Simulation summary

A two-dimensional crystal of InSbSeTe₂ (+0.5% in-plane biaxial strain) was studied in GGA-PBE (remark: doubtful), where its IP equals 5.41 eV.
A two-dimensional crystal of MgO was studied in GGA-PBEsol, where its IP equals 5.00 eV.
Within GGA-PBE, a two-dimensional crystal of GeMoTe₃ (remark: not the ground state; doubtful: a missing or small moment may come from starting with too little spin, or none) is found to have an IP of 4.48 eV.
Within r²SCAN, a sheet of PTeSbSe2 (remark: doubtful) is found to have an IP of 4.86 eV.